Calculations on LaLuS2 in R-3m, no. 166 with SevenNet-l3i5 (machine-learned potential) yield an elastic stiffness constant C44 of 65.92 GPa, a Poisson's ratio (Hill) of 0.329, a longitudinal sound speed in the polycrystalline material of 4.650 km/s, a shear sound speed (polycrystalline) of 2.347 km/s and an elastic Debye temperature θ_D of 278.5 K.
Calculations on Y2PdAg in Fm-3m, no. 225 with r²SCAN yield an elastic stiffness constant C44 of 29.44 GPa, a Poisson's ratio (Hill) of 0.344, a longitudinal sound speed in the polycrystalline material of 4.134 km/s, a shear sound speed (polycrystalline) of 2.016 km/s and an elastic Debye temperature θ_D of 238.6 K.